DFT results

We ran MACE-MPA-0 (machine-learned potential) on Ti<sub>3</sub>W<sub>2</sub>Zn in No. 65 (remark: without LO-TO splitting) and found that its maximum zone-center phonon frequency (no LO-TO splitting) is 191 1/cm.

We ran DFT (PBEsol) on Ba2MgInZn2Ga4 in C222 (-1.5% biaxial strain in the (001) plane, other dimensions held) (remark: without LO-TO splitting) and found that its maximum zone-center phonon frequency (no LO-TO splitting) is 253 1/cm.

When Cu2SnTe3 in Imm2 (at 1.5 GPa) is calculated with r2SCAN meta-GGA (remark: without LO-TO splitting), the maximum zone-center phonon frequency (no LO-TO splitting) is 192 1/cm.

We ran vdW-DF3-opt1 on Ta<sub>2</sub>Pd in No. 69 (remark: without LO-TO splitting) and found that its maximum zone-center phonon frequency (no LO-TO splitting) is 175 1/cm.

We ran DFT (PBEsol) on Al6P5As in C222 (remark: without LO-TO splitting) and found that its maximum zone-center phonon frequency (no LO-TO splitting) is 442 1/cm.

When CsCl-type MnZn is calculated with HSE06 hybrid DFT (remark: without LO-TO splitting), the maximum zone-center phonon frequency (no LO-TO splitting) is 200 1/cm.

When wurtzite magnesium telluride in No. 186 (+1.5% (0001) biaxial strain) is calculated with WC (remark: without LO-TO splitting), the maximum zone-center phonon frequency (no LO-TO splitting) is 253 1/cm.

When Ga<sub>2</sub>B<sub>4</sub>As<sub>3</sub>Sb<sub>3</sub> in No. 156 (under biaxial strain of +2% in the (0001) plane, other dimensions fixed) is calculated with PET-OMat-S (machine-learned potential) (remark: without LO-TO splitting), the maximum zone-center phonon frequency (no LO-TO splitting) is 622 1/cm.

When Hf3Ru2Au in P4/mmm (on the lattice of Hf3Ru2Cu) is calculated with DFT (PBEsol) (remark: without LO-TO splitting), the maximum zone-center phonon frequency (no LO-TO splitting) is 212 1/cm.

When YCuIn<sub>5</sub> in No. 123 is calculated with HSEsol (remark: without LO-TO splitting), the maximum zone-center phonon frequency (no LO-TO splitting) is 178 1/cm.

We ran GFN1-xTB (tight binding) on Pb5Se3Te2 in Immm (at 2 GPa) (remark: without LO-TO splitting) and found that its maximum zone-center phonon frequency (no LO-TO splitting) is 188 1/cm.

We ran PET-OMat-S (machine-learned potential) on Sc<sub>3</sub>Zr in No. 65 (remark: without LO-TO splitting) and found that its maximum zone-center phonon frequency (no LO-TO splitting) is 194 1/cm.

When ZrGa<sub>2</sub> in No. 191 (applied [0001]–[11-20] shear of +1.5%) is calculated with HSE06 hybrid DFT (remark: without LO-TO splitting), the maximum zone-center phonon frequency (no LO-TO splitting) is 299 1/cm.

When hafnium triselenide in No. 11 (-1% (001) biaxial strain) is calculated with r²SCAN+D3(BJ) (remark: without LO-TO splitting), the maximum zone-center phonon frequency (no LO-TO splitting) is 291 1/cm. Measurements on unstrained HfSe3 (type B, P21/m) find a highest zone-centre phonon of 296 cm⁻¹ (Ag diatomic stretching mode, Raman scattering).

When sodium tetraiodoindate in No. 82 is calculated with PET-OMat-S+D3(BJ) (machine-learned potential) (remark: without LO-TO splitting), the maximum zone-center phonon frequency (no LO-TO splitting) is 182 1/cm.

We ran r2SCAN meta-GGA on Rb<sub>2</sub>SeF<sub>6</sub> in No. 225 (remark: without LO-TO splitting) and found that its maximum zone-center phonon frequency (no LO-TO splitting) is 529 1/cm.